1. TiCo6Sn6 (space group P6/mmm): r2SCAN meta-GGA mean Bader basin volume (Ti) 12.5 Å³, mean Bader basin volume (Co) 13.0 Å³, mean Bader basin volume (Sn) 19.6 Å³
2. ordered ScMg0.5Zn0.5Rh2 (space group R-3m, rhombohedral): r2SCAN meta-GGA plasma frequency 5.15 eV, rms Fermi velocity 6.19 ×10⁵ m/s, resistivity times mean free path 11.9 ×10⁻¹⁶ Ω m², lowest plasma frequency 5.11 eV, highest plasma frequency 5.18 eV, resistivity times mean free path along best axis 11.7 ×10⁻¹⁶ Ω m²
3. monoclinic sodium dodecahydrododecaborate: r2SCAN meta-GGA mean Bader basin volume (Na) 9.8 Å³, mean Bader basin volume (B) 6.7 Å³, mean Bader basin volume (H) 11.5 Å³
4. Os2BaRb2O7 (space group I4/mmm, tetragonal): r2SCAN meta-GGA theoretical band gap 0.72 eV
5. IrTa4C2 (space group Cmcm, orthorhombic): r2SCAN meta-GGA plasma frequency 3.66 eV, rms Fermi velocity 3.80 ×10⁵ m/s, resistivity times mean free path 15.0 ×10⁻¹⁶ Ω m², lowest plasma frequency 2.95 eV, highest plasma frequency 4.57 eV, resistivity times mean free path along best axis 9.94 ×10⁻¹⁶ Ω m²
6. C11H13ON4Cl (space group P1, triclinic): r²SCAN+rVV10 mean Bader basin volume (C) 9.3 Å³, mean Bader basin volume (H) 5.8 Å³, mean Bader basin volume (O) 16.0 Å³, mean Bader basin volume (N) 12.3 Å³, mean Bader basin volume (Cl) 31.2 Å³
7. lanthanum fluoroselenide (space group P63/mmc, hexagonal): r2SCAN meta-GGA field gradient Vzz (F) -5.06 ×10²¹ V/m², field gradient's asymmetry (F) 0.00
8. VNb4MgO12 (space group P1, triclinic): r²SCAN+U energy above hull 76 meV/atom, density 4.82 g/cm³
9. Zn3Rh2Sr2 (space group C2/m, monoclinic): r2SCAN meta-GGA elastic constant (C46) 0.7 GPa
10. InAuK2Cl6 (space group P1, triclinic): r²SCAN+rVV10 mean electron mass 0.65 m_e
11. CaTe2O5 (space group Pbcn): HSE06 hybrid DFT theoretical least direct gap 3.90 eV, theoretical band gap with spin-orbit coupling 3.86 eV, theoretical least direct gap with spin-orbit coupling 3.86 eV
12. V2CS2 (space group R-3m, rhombohedral): r²SCAN+rVV10 energy of formation -0.88 eV/atom
13. ScCaNaBr6 (space group P-31c, trigonal): r²SCAN+rVV10 shifted to the HSE06 gap refractive index at 589 nm (across c) 1.88, refractive index at 589 nm (along c) 1.87
14. Ru2Ti3 (space group P4/mmm, tetragonal): r2SCAN meta-GGA colour CIELAB (L*) 81, colour CIELAB (a*) 0.00, colour CIELAB (b*) 0.00, colour CIELAB (C*) 0.00
15. RhWB (space group Cmcm, orthorhombic): r2SCAN meta-GGA interband ε2 (0.5 eV) 61, interband ε2 (0.75 eV) 67, interband ε2 (1 eV) 63, interband ε2 (1.25 eV) 47, interband ε2 (1.5 eV) 42, interband ε2 (2 eV) 28
16. La2Pt3AgGa4 (space group P-4m2): r2SCAN meta-GGA electrons per atom (filled shells, La 5d) 2.0, band centre from the Fermi level (filled shells, La 5d) -2.57 eV, electrons per atom (filled shells, La 4f) 0.2, band centre from the Fermi level (filled shells, La 4f) -1.88 eV, electrons per atom (filled shells, Pt 5d) 8.9, band centre from the Fermi level (filled shells, Pt 5d) -3.46 eV